Computed values

GeTe (R3m), polar rhombohedral phase, (011̄1̄)[101̄1] shear, remaining stresses relaxed | r²SCAN | strain normal to the plane (at 1.4% shear strain): -0.3 % | strain normal to the plane (at 2.4% shear strain): -0.5 % | strain normal to the plane (at 3% shear strain): -0.5 % | strain normal to the plane (at 3.5% shear strain): -0.6 % | strain normal to the plane (at 3.9% shear strain): -0.6 %
CoSn (P6/mmm), CoSn structure, sheared on the (0001) plane in the [1̄21̄0] direction, all other stresses zero | r²SCAN (remark: run without spin, though a magnetic state lies lower at the highest stress) | strain normal to the plane (at 1.4% shear strain): 0.0 % | strain normal to the plane (at 3.5% shear strain): 0.1 % | strain normal to the plane (at 7% shear strain): 0.4 % | strain normal to the plane (at 10.5% shear strain): 0.8 % | strain normal to the plane (at 14% shear strain): 1.5 % | strain normal to the plane (at 17.5% shear strain): 2.3 %
MgF₂ (P4₂/mnm), rutile-type, [001] shear of (010) planes, otherwise stress-free | r²SCAN | strain normal to the plane (at 38.5% shear strain): 3.9 % | strain normal to the plane (at 40.2% shear strain): 4.3 % | strain normal to the plane (at 42% shear strain): 5.0 %